First-principles data

compound	case	method	result
diamond cubic Si	substitutional niobium atom (NbSi), charge -1, spin 1, about Td symmetry, nucleus: Nb with 4 Si at 2.50 Å, part of the defect and with the most spin	HSE06 hybrid DFT	Voronoi spin population of the atom 1.459 electrons; spin-up minus spin-down s occupation in the atom's PAW sphere 0.015 electrons; p-orbital spin population in the atom's PAW sphere 0.005 electrons; N_d↑ − N_d↓ in the atom's PAW sphere 1.138 electrons
4H-SiC	missing carbon atom next to oxygen incorporated on the carbon sublattice (VC–OC), 4H polytype, charge +1, spin 1/2, on the hexagonal site of C and the quasi-cubic site of C, about Cs symmetry, nucleus: Si with 3 C at 1.87 to 1.91 Å and 1 Si at 2.62 Å, with the most spin, mean of 2 alike	PBEsol on HSE06 geometries	Voronoi spin population of the atom 0.201 electrons